DFT results

Q: What does r2SCAN give for RuTe2 (Pa-3)?
A: The stiffness matrix element C11 is 264 GPa, the stiffness matrix element C12 is 47.6 GPa and the stiffness matrix element C44 is 72.6 GPa.

Task: estimate the r²SCAN+rVV10 result for ZnIn2SeS3 (P2/m).
Answer: incompressibility 45 GPa

Task: estimate the r2SCAN result for Zn5Al (P4/mmm).
Answer: absorption cross section per particle volume (C_abs/V) for a small sphere immersed in water, 400 to 700 nm 6.5 μm²/μm³ and absorption cross section per particle volume (C_abs/V) for a small sphere immersed in water, 700 to 1350 nm 0.40 μm²/μm³

Task: estimate the r2SCAN result for NbMoZn4 (F-43m).
Answer: minimum Zn–Zn interatomic distance 2.46 Å, distance between the nearest molybdenum and zinc atoms 2.89 Å and distance between the nearest niobium and zinc atoms 2.89 Å

Task: estimate the r2SCAN result for ScAgGa2 (P4/mmm).
Answer: CIE 1976 lightness 81, a* value -1, CIE b* 2 and C*_ab 3

Q: What does r²SCAN+U give for MgCo2F6 (R3)?
A: The formation enthalpy is -2.8 eV/atom.

Task: estimate the r²SCAN+rVV10 result for ordered Ta0.5Nb0.5WS4 (Pmm2).
Answer: average Bader charge of Ta 1.87 e, average Bader charge of Nb 1.72 e, average Bader charge of W 1.46 e and average Bader charge of S -0.81 e

Task: estimate the r²SCAN+U+rVV10 result for CuSO4·5H2O (P-1).
Answer: n(O 2p) per atom summed over filled states 5.0 and DOS-weighted average of E − E_VBM over occupied O 2p states -3.62 eV

Q: What does r2SCAN give for Ti2CrMnIr2Al2 (P-4m2)?
A: The mean atomic volume is 14 Å^3/atom.

Task: estimate the r2SCAN result for La2FeGe2 (C2/m).
Answer: n(La 5d) per atom summed over filled states 2.2, occupied La 5d band center relative to the Fermi level -2.09 eV, n(La 4f) per atom summed over filled states 0.2, occupied La 4f band center relative to the Fermi level -1.55 eV, n(Fe 3d) per atom summed over filled states 6.6 and occupied Fe 3d band center relative to the Fermi level -2.96 eV

Q: What does r2SCAN give for Cr3Mn (Immm)?
A: The unscreened Drude plasma energy is 3.27 eV, the minimum Drude plasma frequency over polarization directions is 2.61 eV, the ħω of the lowest plasmon is 15.46 eV, the solar absorptance α_s (opaque) is 51 %, the light transmittance τ_v of a 10 nm layer is 32 % and the hyperbolic bandwidth is 0.00 eV.

Task: estimate the r²SCAN+U result for MgMnV2O6 (C2/c).
Answer: average Bader charge of Mg 1.77 e, average Bader charge of Mn 1.62 e, average Bader charge of V 2.10 e and average Bader charge of O -1.26 e

Q: What does r2SCAN give for RaV12S16 (Cm)?
A: The main component V_zz of the EFG tensor at Ra is 29.0 ×10²¹ V/m² and the asymmetry parameter of the electric field gradient at Ra is 0.04.

Task: estimate the r2SCAN result for ordered La3In0.8Al0.2 (P4/mmm).
Answer: incompressibility 37 GPa

Task: estimate the r²SCAN+U result for Sr4CoSbO8 (Cmmm).
Answer: VB1–VB2 splitting in the spin channel of the VBM 0.32 eV

Q: What does r2SCAN give for HfRhPt (P6_3/mmc)?
A: The mean Hf Bader volume is 12.0 Å3, the mean Rh Bader volume is 17.4 Å3 and the mean Pt Bader volume is 19.4 Å3.

Task: estimate the r²SCAN+rVV10 result for NiIrSe4 (C2/m).
Answer: stiffness matrix element C11 81.5 GPa, stiffness matrix element C12 36.8 GPa, stiffness matrix element C13 58.6 GPa, stiffness matrix element C22 169 GPa, stiffness matrix element C23 61.7 GPa and stiffness matrix element C33 113 GPa

Task: estimate the r2SCAN result for K3La3PuO8 (R-3m).
Answer: m_e* (∥ ab) 6.3 m_e

Q: What does r2SCAN give for KPtAgH6 (P312)?
A: The main component V_zz of the EFG tensor at H is 1.25 ×10²¹ V/m², the asymmetry parameter of the electric field gradient at H is 0.23, the abs(C_Q) for H is 0.086 MHz and the frequency of the uppermost H NQR line is 0.070 MHz.

Task: estimate the r2SCAN result for TiRhPt3 (C2/m).
Answer: distance between the nearest titanium and rhodium atoms 2.61 Å, distance between the nearest titanium and platinum atoms 2.68 Å, distance between the nearest rhodium and platinum atoms 2.70 Å and minimum Pt–Pt interatomic distance 2.71 Å

Task: estimate the r2SCAN result for SrIrCu2 (R3m).
Answer: main component V_zz of the EFG tensor at Sr -9.38 ×10²¹ V/m², asymmetry parameter of the electric field gradient at Sr 0.00, abs(C_Q) for Sr 69.2 MHz and frequency of the uppermost Sr NQR line 11.5 MHz

Q: What does r2SCAN give for LaRhSbO6 (P312)?
A: The electron effective mass for density of states calculations is 5.7 m_e, the 300 K effective density of conduction-band states N_C is 3.4e+20 cm⁻³, the separation between the lowest conduction band and the next one of the same spin is 2.34 eV, the absolute energy difference between the majority- and minority-spin conduction band edges is 2.14 eV, the valence-band hole effective mass is 3.1 m_e and the valence-band density-of-states effective mass is 2.4 m_e.

Q: What does r²SCAN+U give for RbCoSbF6 (P3)?
A: The n(Sb 5p) per atom summed over filled states is 1.1, the DOS-weighted average of E − E_VBM over occupied Sb 5p states is -4.75 eV, the n(F 2p) per atom summed over filled states is 5.7 and the DOS-weighted average of E − E_VBM over occupied F 2p states is -3.90 eV.

Task: estimate the r²SCAN+rVV10 result for Cs2CuBr3Cl (Immm).
Answer: mean atomic volume 33 Å^3/atom